Calculated properties

Task: estimate the HISS result for interstitial O in amorphous InGaZnO4 (cooling rate of 270 × 10¹² K/s) (at a site where it rests at charge 0 as a peroxide ion, with O bonded to Zn at 2.00 Å, In at 2.07 Å, Ga at 2.30 Å, and O bonded to Ga at 1.95 Å, In at 2.31 Å, In at 2.56 Å) (remark: a learned potential made the glass; not checked against measurements, and a related check on crystals missed; a single hole may be bound too weakly; one site in one model).
Answer: (0/−1) CTL below the CBM 1.03 eV and (0/−1) CTL above the VBM 2.47 eV